Computed values

At the optB86b-vdW on r²SCAN geometries level, Li$_{\mathrm{Ti}}$ in titanium disilicide (TiSi$_{2}$) [No. 63] (remark: not checked against measurements) shows a solution energy of Li relative to bulk Li and bulk Ti of 2.12 eV.
At the HSE06 hybrid DFT level, the Ta$_{\mathrm{Zr}}$–Ga$_{\mathrm{Zr}}$ pair in monoclinic zirconium(IV) oxide [No. 14] (charge -1, spin 1/2, about C1 symmetry, nucleus: Zr with 7 O at 2.06 to 2.33 Å, 3.27 Å from the atom with the most spin) (remark: not checked against measurements) shows a quadrupolar coupling constant of ⁹¹Zr of 20.8 MHz and an EFG asymmetry parameter η of 0.80.
According to harmonic transition-state theory on RPBE//rev-vdW-DF2, the reaction Ni(EtCp)* → Ni* + (EtCp)* on Al-terminated Ni2Al3(10-11) (remark: the surface itself rearranges; DFT didn't follow the whole path) has a base-10 logarithm of the forward reaction rate constant in s⁻¹ at 200 °C of -8.2, a base-10 logarithm of the forward reaction rate constant in s⁻¹ at 300 °C of -4.7 and a base-10 logarithm of the forward reaction rate constant in s⁻¹ at 400 °C of -2.2.
At the r²SCAN+rVV10 level, the reaction Y-O + HBr → Y-Br + H-O of one molecule with one Y-O bond in amorphous Y2O3 (at one 2.2 Å bond picked for a low transition state, with the attacked Y bonded to 6 O, and the leaving O to 4 Y at angles of 92°, 113° and 136° to the bond, in the product) (remark: a learned potential made the glass; other bonds change too; the molecule falls apart with no barrier) shows a QTAIM charge of the attacked Y center of 2.15 e, a net atomic charge of the leaving O from Bader analysis of -1.39 e, a partial charge (Bader) on the molecule's Br of -0.75 e and an atoms-in-molecules (AIM) net charge of the transferred hydrogen of 0.58 e.
According to HISS + one-dimensional multiphonon theory with HSE06 coupling, the Sn$_{\mathrm{Ga}}$–Fe$_{\mathrm{Ga}}$ pair in wurtzite gallium mononitride [No. 186] (overall spin moment 5 μB when the defect charge is +1, 4 μB when it is 0, metastable arrangement when it is 0) (remark: other routes probably dominate; such values missed their lab check badly, and real capture can be far faster) has a σ$_{n}$ (direct multiphonon, 300 K, q = +1) of 2.8e-19 cm² and a σ$_{p}$(T = 300 K) for direct multiphonon capture of a hole at a defect of charge 0 of 2.1e-24 cm².
At the PBEsol on r²SCAN geometries level, one impact of a neutral 25 eV Cl atom on rearranged form of amorphous Si3N4 with F and NH (incident along the normal, on a line that passes 1.77 Å from H 0.7 Å above the top and 1.30 Å from N at the top, slab at 0 K, at the moment of the greatest force on the projectile) (remark: not checked against measurements; one trajectory, not a mean; a learned potential made the glass) shows a system potential energy measured from that of the unperturbed target and the free projectile of 9.65 eV.
According to rev-vdW-DF2, an ordered monolayer of the sulfonic acid C10H5F17O3S (R-SO3H → RSO3* + H*, R = 1H,1H,2H,2H-perfluorodecyl, H* on a surface anion) on clean rutile TiO$_{2}$ (110) surface (remark: not checked against measurements; sensitive to the slab's thickness; a small difference, which magnifies errors) has a differential reaction energy per molecule from 2.09 to 2.61 molecules/nm² (negative = favorable) of -2.7 eV and a differential reaction energy per molecule from 2.61 to 3.49 molecules/nm² (negative = favorable) of -1.2 eV.
At the RPBE ΔSCF on r²SCAN+rVV10 geometries level, an O atom (bonded to C and Si, and to Ta of the surface; O-C 1.44 Å, O-Si 1.70 Å, O-surface Ta 2.23 Å) of intact adsorbed Si(OEt)4 on bare cubic TaN(100), distorted (coverage 0.65 per nm²) (remark: not checked against measurements; the thin slab distorts; the surface is metastable, as it has a lower form; the slab is probably too thin, so it may be 0.4 eV off; the hole is probably overscreened in this small cell) shows a core-level O 1s binding-energy shift (relative to O bonded to C and Si in gaseous Si(OEt)4, after adding the adsorbate-free surface's work function) of -0.41 eV.
According to HSE06 hybrid DFT, the O$_{\mathrm{i}}$–In$_{\mathrm{Ga}}$ pair in beta-gallium sesquioxide (charge -1, spin 1/2, on the Ga site with 6 O at a mean 2.00 Å, about C1 symmetry, nucleus: O with 2 Ga at 1.85 to 1.86 Å and 1 In at 2.11 Å, 2.16 Å from the atom with the most spin) (remark: this charge is never the stable one) has a spin-up minus spin-down p occupation in the atom's PAW sphere of 0.172 electrons.
According to optB86b-vdW on r²SCAN geometries, Cr migration by the interstitial mechanism in CoSi2 [Fm-3m] has a local magnetic moment on Cr in the transition state of 1.73 Bohr magnetons.
According to r²SCAN with a full core hole, an O atom (neighbours Zn at 1.92 Å (which has 4 O), Zn at 1.96 Å (4 O), Zn at 2.01 Å (4 O), Ga at 2.08 Å (5 O)) in low-density a-InGaZnO$_{4}$ model with ρ = 5.53 g·cm⁻³ (defect-free, melt-quenched sample 6, broadened by 1 eV, energy scale aligned to the experimental peak of ZnO) (remark: not checked against measurements; a learned potential made the glass) has an O K-edge absorption intensity at the top of peak 1 of 3 (as a cross section) of 1.23 Mb, an oxygen K-edge photoabsorption cross section at peak 2 of 3 of 0.78 Mb and an oxygen K-edge X-ray absorption cross section at peak 3 of 3 of 0.54 Mb.
According to harmonic transition-state theory on r²SCAN+rVV10//rev-vdW-DF2, ring-opening reaction of cyclo[C(O)CHCHCHCHCH]* to adsorbed CHCHCHCHCHCO over Rh(100) (remark: the same calculation in rev-vdW-DF2 missed its lab check on barriers) has a base-10 logarithm of the forward reaction rate constant in s⁻¹ at 200 °C of 1.2, a base-10 logarithm of the forward reaction rate constant in s⁻¹ at 300 °C of 3.3, a base-10 logarithm of the forward reaction rate constant in s⁻¹ at 400 °C of 4.8 and a lg(k$_{rev}$/s⁻¹) at 300 °C of 4.5.
According to HSE06 on r²SCAN geometries, an O atom (bonded to 1 In and 2 Ga at 1.83 to 2.19 Å) in In-Ga-Zn oxide (amorphous, 1:2:1 metal atomic ratio) (pristine structure from quench run 6) (remark: such values missed their lab check; a learned potential made the glass) has a ¹⁷O quadrupolar coupling constant C_Q of 6.01 MHz.
According to HSE06 hybrid DFT, F on O's site next to Y on Hf's site in HfO2 [Pca21] (charge -1, spin 1/2, on the O site with 3 Hf at a mean 2.10 Å, about C1 symmetry, nucleus: Hf with 6 O at 2.07 to 2.40 Å and 1 F at 2.16 Å, with the most spin) (remark: hardly checked against measurements for such a metal; this charge is never the stable one; the electron may be partly the host's own; the orbital term is left out, and may be large; the isotropic part lacks core polarization) has a principal component of A(¹⁷⁷Hf) with the smallest absolute value of -4.22 MHz, a ¹⁷⁷Hf HFC principal value A$_{ii}$ (second largest in magnitude) of 12.7 MHz and a ¹⁷⁷Hf principal hyperfine coupling constant (largest in magnitude) of -12.9 MHz.
At the r2SCAN meta-GGA level, the Zr$_{\mathrm{La}}$–Al$_{\mathrm{La}}$ pair in A-type lanthanum sesquioxide (charge -1, C1 symmetry, local vibrational mode: the 2nd highest of 4 found about its light atoms) shows a fractional contribution of the defect's aluminum atom to the kinetic energy of the mode of 0.44, a modal KE fraction (O neighbour, 1.79 Å from defect Al) of 0.29, a modal KE fraction (O neighbour, 1.78 Å from defect Al) of 0.22 and a polar angle θ of the displacement relative to c (defect Al) of 88 deg.
According to PBE0-D3(BJ)//ωB97X-D3(BJ), the gas-phase dissociative ionization e⁻ + Cu(nacnac)(CNMe) → Cu(CNMe) + nacnac⁺ (rearranged) + 2 e⁻ (CNMe: methyl isocyanide, nacnac: N,N'-dimethyl-2,4-pentanediiminato) (remark: not checked against measurements) has a thermochemical reaction threshold ΔE(0 K) of 8.53 eV.
According to HISS, a Si dangling bond (backed by two O and one Si) with added O near the interface of SiO2 on Si(001) (model 2) (0.9 Å from interface 1 on the amorphous SiO$_{2}$ side) (remark: one site in one model; the defect moves or rebonds away from this site; the site was built around H, so may be tight; a lower structure may be missing; the passivant also bonds to other atoms; not checked against measurements) has a passivation energy E$_{pass}$ vs. molecular O$_{2}$ (E$_{F}$ = E$_{v}$ + E$_{g}$/2 of Si, exothermic if negative) of -3.04 eV and a passivation energy ΔE$_{pass}$ with H$_{2}$O as precursor and H$_{2}$ as by-product (negative = exothermic), E$_{F}$ at midgap of Si of -0.29 eV.
According to PBEsol + Kubo-Greenwood, Pd randomly substituted for Ni in nickel monoaluminide (NiAl) [No. 221] (c = 6.1/100 per lattice site, or 12% relative to Ni sites only, static ions, directional average) (remark: may be somewhat high, as the method gives the perfect crystal a resistivity too) has a residual resistivity ρ$_{0}$ of 1.7 micro-ohm cm and a specific residual resistivity of the defects ρ$_{0}$/c of 0.28 μΩ cm per % of sites.
According to HSE06 on r²SCAN geometries, an O atom (bonded to 2 Ga and 1 Zn at 1.83 to 2.07 Å) in In-Ga-Zn oxide (amorphous, 1:3:6 metal atomic ratio) (pristine structure from quench run 6) (remark: such values missed their lab check; a learned potential made the glass) has a ¹⁷O quadrupolar coupling constant C_Q of 6.04 MHz.
According to r²SCAN ΔSCF, the V$_{\mathrm{N}}$–Mg$_{\mathrm{B}}$ pair in zinc blende boron nitride (charge +2, atom: B with 3 N at 1.46 Å, 1.9 Å from the defect) (remark: such values missed their lab check, which had only other elements) has a B 1s BE shift due to initial-state effects, relative to the perfect lattice of 2.13 eV.
At the HSE06 ΔSCF on r²SCAN geometries level, an O atom (of a hydroxyl; neighbours In at 2.09 Å (which has 6 O), In at 2.32 Å (6 O), In at 2.39 Å (7 O); H at 0.986 Å; 0.99 Å from the defect) at interstitial H (charge -1; as a hydroxyl; nearest metals In at 2.1 Å, In at 2.4 Å, In at 2.4 Å, In at 2.7 Å and In at 2.8 Å) in a-InGaO (In:Ga = 2:1) (remark: a learned potential made the glass; the structure isn't a minimum in HSE06; it may ionize in a larger cell; metals trap two of the electrons, and in HSE06 such forms are almost never as stable as charge +1; without the cell's charged background, about 0.2 eV higher per unit of positive charge) shows an O 1s core-level binding energy shift relative to the O average in the defect-free film of 0.89 eV.
At the DD-r²SCAN level, Cd on Ga's site next to O on P's site in zinc-blende GaP [F-43m] (in its lowest form at each charge) (remark: not checked against measurements) shows a (-2/0) defect level above the top of the valence band of 1.86 eV, a pressure dependence of the (0/-2) level above E$_{V}$, d(E$_{T}$ − E$_{V}$)/dP of 13 meV/GPa and a pressure coefficient of E$_{C}$ − ε(0/-2) of -31 meV/GPa.
At the HSE06 on r²SCAN geometries level, InSb:Sn (F-43m, N_Sn = 9.0×10²⁰ cm⁻³, 6.25% of In sites) (without spin-orbit coupling, r2SCAN+rVV10 cell size and shape kept as before doping, periodically spaced neutral dopants) (remark: not checked against measurements; the sampled k-points may miss some valleys) shows a Fermi level relative to the conduction band minimum of the undoped host at the same electron concentration with a jellium background of 1.131 eV.
At the r2SCAN meta-GGA level, the F$_{\mathrm{O}}$–Al$_{\mathrm{Hf}}$ pair in hafnium zirconate (HfZrO$_{4}$) [No. 7] (ferroelectric orthorhombic phase with alternating (001) planes of Hf and Zr, q = -2, at the O site neighboring 2 Hf at 2.04–2.13 Å and 1 Zr at 2.17 Å) (remark: such values missed their lab check) shows an initial-state ΔE$_{B}$(O 1s) w.r.t. perfect crystal (one atom at r = 2.9 Å from defect center, higher-valued of 2 site types at this r) of -0.13 eV, an initial-state O 1s BE shift vs. pristine bulk (one atom, 3.2 Å from defect center) of -0.15 eV, an initial-state O 1s BE shift vs. pristine bulk (one atom, 3.3 Å from defect center) of -0.16 eV, an initial-state O 1s BE shift vs. pristine bulk (one atom, 3.5 Å from defect center) of -0.34 eV, an initial-state O 1s BE shift vs. pristine bulk (one atom, 3.6 Å from defect center) of -0.16 eV and an initial-state O 1s BE shift vs. pristine bulk (one atom, 3.7 Å from defect center) of 0.04 eV.